Simulation summary

crystal  case  method  remark  result
dissociation of adsorbed SiF₄ into adsorbed SiF₃ and F on Si-precovered Mo(110) (14.3 Si atoms per nm²)  1.12 nm² of surface per periodic cell  optB88-vdW//rev-vdW-DF2  the same calculation in rev-vdW-DF2 missed its lab check on clean surfaces' barriers  activation barrier from the adsorbed reactant 0.90 eV; reverse activation barrier from the separately adsorbed products 1.07 eV; energy of the transition state relative to the gas-phase reactant 0.61 eV
the reaction cyclo[CH2CHCHCHCHCH]* → C6H6* + H* on Ru(10-11)  -  optB88-vdW//rev-vdW-DF2  the same calculation in rev-vdW-DF2 missed its lab check; the saddle is mainly another motion than the bond's breaking  activation barrier from the adsorbed reactant 0.37 eV